{"formula": "LaO2", "sg": "#136", "xc": "rSCAN", "remark": "doubtful: a missing or small moment may come from starting with too little spin, or none", "density of electronic states g(E) within roughly 0.2 eV on either side of the Fermi level [states/eV per atom]": 0.295}
{"formula": "ordered Hg0.4Zn0.6S0.8Se0.2", "sg": "#119", "xc": "DFT-PBEsol", "lowest optical-branch frequency at the BZ center (negative for an imaginary mode) [1/cm]": 24.03}
{"formula": "Ga2Mn", "sg": "#123", "xc": "PET-OMat-S (machine-learned potential)", "average volume per atom [Å³ per atom]": 16.1}
{"formula": "BeMg2Te5Zn2", "sg": "#119", "case": "uniaxial strain ∥ [110]: -0.8%", "xc": "DFT-r2SCAN", "theoretical energy gap [eV]": 2.37}
{"formula": "CsAlSe2", "sg": "C2/c", "xc": "DFT-r2SCAN", "ΔE_f [eV atom⁻¹]": -1.40}
{"formula": "ordered Cd0.6Zn0.4S0.4Te0.6", "sg": "#44", "xc": "DFT-PBEsol", "ΔE_f [eV atom⁻¹]": -0.47}
{"formula": "CoNiPt2Sc4", "sg": "#166", "xc": "PET-OMat-S (machine-learned potential)", "remark": "without LO-TO splitting", "highest-frequency Γ mode without LO–TO splitting [1/cm]": 256}
{"formula": "Ta2Si", "sg": "I4/mcm", "xc": "DFT-r2SCAN", "lattice parameter a [Å]": 6.173, "unit-cell parameter c [Å]": 5.051, "volumetric mass density [g/cc]": 13.46, "⟨d_NN⟩ [Å]": 2.597, "experiment": "a = 6.157, c = 5.039 Å (Al2Cu type, tetragonal), density 13.5 g/cm³ (C16, calculated from lattice constants)"}
{"formula": "ZrTaGaC", "sg": "P-6m2", "xc": "DFT-r2SCAN", "ΔE_f [eV atom⁻¹]": -0.71}
{"formula": "BrF5", "sg": "#36", "xc": "OFR2", "theoretical energy gap [eV]": 3.98}
{"formula": "Cu2GeSTe3Zn", "sg": "#38", "xc": "DFT-r2SCAN", "largest S–ligand distance in the first coordination shell [Å]": 2.439}
{"formula": "MoO4Pt", "sg": "#13", "xc": "DFT-r2SCAN", "average volume per atom [Å³ per atom]": 11.2}